Computed values

r2SCAN+U predicts that triclinic Li13Co6RuO20 [P1, No. 1] has a formation energy of -1.68 eV/atom.